compound, space group, system, functional, result
K₄CaTi₄Te₉, P3m1, "double counting: fixed, kelvin: 600", PBEsol+DMFT at 600 K with a fixed double counting, "magnetic ions' share of the states at the poorer edge of the gap by DMFT, taken as 0 if there is no gap or a wide band sets it 0.00 %"
CoPdGe, Pnma, "u: 9.7, j: 1.23, double counting: fixed, bands: pbesol, kelvin: 840", "PBEsol+DMFT at 840 K with U = 9.7 eV, J = 1.23 eV and a fixed double counting", "magnetic ions' share of the states at the poorer edge of the gap by DMFT, taken as 0 if there is no gap or a wide band sets it 0.00 %"
MnSi₂, Fddd, -, PBEsol+DMFT at 600 K with a fixed double counting, "magnetic ions' share of the states at the poorer edge of the gap by DMFT, taken as 0 if there is no gap or a wide band sets it 0.00 %; mean lasting moment of the Mn atoms by DMFT 0.65 μB"
TlCu₃Ti₂Se₅, Cmcm, "double counting: fixed, bands: pbesol, kelvin: 600", PBEsol+DMFT at 600 K with a fixed double counting, "magnetic ions' share of the states at the poorer edge of the gap by DMFT, taken as 0 if there is no gap or a wide band sets it 0.00 %"
MnNb₄Te₄, P4/m, "double counting: fixed, bands: pbesol, kelvin: 600", PBEsol+DMFT at 600 K with a fixed double counting, "magnetic ions' share of the states at the poorer edge of the gap by DMFT, taken as 0 if there is no gap or a wide band sets it 0.00 %"
Mn₅NiSi₆, P2₁, -, r2SCAN+DMFT at 600 K with a fixed double counting, "magnetic ions' share of the states at the poorer edge of the gap by DMFT, taken as 0 if there is no gap or a wide band sets it 0.00 %"
Y₃MnFe₂C₆, Amm2, "double counting: fixed, bands: r2scan, kelvin: 600", r2SCAN+DMFT at 600 K with a fixed double counting, "magnetic ions' share of the states at the poorer edge of the gap by DMFT, taken as 0 if there is no gap or a wide band sets it 0.00 %"
CuBe₂O₃, P4₂/mmc, "double counting: following, bands: pbesol, kelvin: 600", PBEsol+DMFT at 600 K, "magnetic ions' share of the states at the poorer edge of the gap by DMFT, taken as 0 if there is no gap or a wide band sets it 37 %"